DFT results

an O-vacancy–F complex near the interface of SiO₂ on Si₀.₅Ge₀.₅(001) at its own relaxed lattice constant (0.0 angstroms inside the SiO₂ (amorphous) from interface 1) was studied in HISS (remark: one site in one model; its depth differs with its charge; the same calculation in HSE06 missed its lab check), where its thermodynamic charge transition level ε(+1/-1) referenced to the Si₀.₅Ge₀.₅ valence band maximum equals 0.74 eV.
Within r2SCAN on HSE06 geometries, an oxygen dopant on an arsenic site neighboring a gallium-on-arsenic antisite defect in zincblende GaAs (F4̄3m, cubic) (charge 0, spin 1/2, about C1 symmetry, nucleus: Ga with 4 Ga at 2.37 to 2.50 Å, part of the defect and with the most spin) is found to have a Voronoi spin population of the atom of 0.231 electrons.
the [Co(C₃H₄N₂)(OH)(H₂O)₄]²⁺ complex in water (octahedral, singlet, ligand bound by 1 ring N, protonated at ring N; ligand, in any protonation state: imidazole) was studied in B3LYP-D4/C-PCM with no outer waters, where its O–H bond length of the H with the most positive partial charge equals 0.974 Å, its ZPVE equals 506.1 kJ/mol and its co-ordination number of the cobalt centre equals 6.
An O atom (bonded to 2 In and 2 Zn; 3.27 Å from the defect) at an O vacancy (charge 0; the missing O was bonded to 3 In and 1 Zn; nearest metals Zn at 1.9 Å, In at 1.9 Å, In at 2.1 Å, In at 2.3 Å and Ga at 3.3 Å) in amorphous In-Ga-Zn-O (In:Ga:Zn = 2:1:3) was studied in r²SCAN (remark: not checked against measurements; a learned potential made the glass; with the core hole its sign may differ), where its initial-state O 1s binding energy relative to the average for oxygen in the defect-free film equals 0.22 eV and its initial-state O 1s core-level binding energy shift relative to the same atom in the defect-free structure equals 0.03 eV.